{"compound": "Ga2AsSb(001) with a PtCoO2 overlayer", "method": "r²SCAN", "γ_int [J m⁻²]": -1.88}
{"compound": "TiPt8 on Si(111)", "method": "r²SCAN", "γ_int [J m⁻²]": -0.73}
{"compound": "GaP(001) with a RhSn overlayer", "method": "r²SCAN", "γ_int [J m⁻²]": 0.90}
{"compound": "Si(111) with a C49-TiSi2 overlayer, with Te segregation", "method": "r²SCAN", "γ_int [J m⁻²]": 1.40}